Calculated properties

solid Cr(C20H30Si) (C20H30Si has SMILES Cc1c(C)c(C)[c-]([Si](C)(C)[c-]2c(C)c(C)c(C)c2C)c1C), molecular solid, space group: P1̄, formula units per primitive cell: 4; rev-vdW-DF2 (remark: this method missed its lab check on differences between like compounds; this functional's sublimation energies depend on the pseudopotentials); static-lattice sublimation energy 128.9 kJ/mol; enthalpy of sublimation at 298 K, estimated as the static sublimation energy minus 2RT 124.0 kJ/mol; rigid-molecule static sublimation energy (in-crystal molecular geometry) 133.5 kJ/mol; monomer relaxation energy E(optimized) − E(crystal geometry) -4.5 kJ/mol
amorphous InGaZnO₄ surface with OH at an areal density of 6.9 nm⁻², surface O atom (bonded to Ga and Zn, and to Sn of the adsorbate; 0.7 Å below the adsorbate-free surface's top heavy atom) beside the adsorbed product of the step O-Sn(NMe2)3* + H2O → O-Sn(NMe2)2(OH)* + HNMe2 (earlier: Sn(NMe2)4 binds at O-H and loses NMe2 as HNMe2), adsorbed at a surface density of 0.86 × 10¹⁴ per cm²; r2SCAN on r2SCAN+rVV10 geometries (remark: one small patch, and a learned potential made the glass; the surface is metastable, as it has a lower form; the product may have lower forms); O Bader charge (ground state) -1.25 e; Bader atomic charge q(O) in the core-hole final state, hole charge counted -0.78 e